| Compound | Method | Remark | Unrelaxed work of separation [J/m²] | Spacing [Å] | Work function of the contact [eV] | Change of vacuum level on adding the sheet [eV] |
|---|---|---|---|---|---|---|
| monolayer SnSe on RuAl(110) | r2SCAN+rVV10 | the sheet didn't stay whole | 3.011 | 2.208 | 4.859 | -0.518 |